Computed values

At the PBEsol level, WP(11-20) (P-6m2) (thickness t = 11.3 Å) shows a mean distance to the nearest neighbour of 2.424 Å, a distance between the film's outermost nuclei of 10.04 Å and a shortest distance between two atoms of 2.364 Å.

At the PBE level, the (001) surface plane of stishovite (SiO2) (thickness t = 5.4 Å) shows a mean distance to the nearest neighbour of 1.682 Å and a shortest distance between two atoms of 1.682 Å.